Simulation summary

[PET-OMat-S (machine-learned potential)] ZrSiC₂ (R3m, No. 160), +4.5% biaxial strain in the (0001) plane (remark: without LO-TO splitting): highest zone-center phonon frequency = 718 cm-1
[r²SCAN] ordered Ga₀.₅InAl₀.₅O₃ (R3, No. 146): formation energy = -2.22 eV/atom
[DFT-LDA] wurtzite-stannite MgCu₂SiSe₄, -4.5% uniaxial strain along [100]: hole mass (harmonic mean over directions) = 0.335 m_e
[GGA-PBEsol] cubic strontium hafnate (Pm3̄m, No. 221) (remark: doubtful): hole mass (harmonic mean over directions) = 1.247 m_e
[DFT-LDA] CsHClF (Ima2, No. 46), -0.5% biaxial strain in the (010) plane: calculated band gap = 4.91 eV
[PET-OMAD-S (machine-learned potential)] ordered MgS₀.₂₅Se₀.₂₅Te₀.₅ (Amm2, No. 38): formation energy = -1.04 eV/atom
[r²SCAN] Cs₄CdPb₃Br₁₂ (Im3̄m, No. 229): lattice constant a = 11.68 Å, density = 4.637 g/cm³, mean distance to the nearest neighbour = 3.122 Å, shortest distance from Cs to its first shell of neighbours = 4.129 Å, longest distance from Cs to its first shell of neighbours = 4.131 Å
[GGA-PBEsol] In4AlSb5 (Imm2), +1.12% shear strain between [100] and [001]: calculated band gap = 0.00 eV